Simulation summary

Formula; Symmetry; Theory; Result
Na2Cu2S3; C2/m; DFT (r2SCAN); "unscreened plasma energy of the conduction electrons 1.94 eV; minimum Drude plasma frequency over polarization directions 1.12 eV; lowest volume plasmon energy E_p 1.76 eV; width of the transparency window above the plasmon 0.00 eV; percentage of solar radiation absorbed by an opaque slab 74 %; visible transmittance T_vis at a film thickness of 10 nm 75 %"
Sc4CoAg; F-43m; DFT (r2SCAN); E_form -0.20 eV per atom